Computed values

Calculations on Pt/Ru(0001) under −1.5% strain at 400 °C and 3 Pa with RPBE yield a lowest exchange energy with the second layer of 0.99 eV, a barrier of O + H of 0.71 eV and a barrier of OH + H of 0.29 eV.
With RPBE, we obtain for Pt/Rh(111) under +1% strain at 350 °C and 100 Pa a lowest exchange energy with the second layer of 0.43 eV, a barrier of O + H of 0.86 eV and a barrier of OH + H of 0.23 eV.
Calculations on Rh(111) (T = 160 °C, p = 100 Pa) with VASP (RPBE) yield a lowest exchange energy with the second layer of 0.00 eV, a barrier of O + H of 1.26 eV, a barrier of OH + H of 0.92 eV and a log10 of the cleaning time in seconds of 1.51.
With our DFT code (PBE), we obtain for Os(0001) (ε = +2%, T = 25 °C, p = 100 Pa) a lowest exchange energy with the second layer of 0.00 eV and a barrier of OH + H of 0.86 eV.